{"formula": "Pd2NiAu", "sg": "R-3m", "case": "(11-20) surface, 5.5 Å film", "xc": "AM05", "remark": "doubtful: it includes the strain energy of another functional's geometry", "γ_surf [J/m2]": 1.90}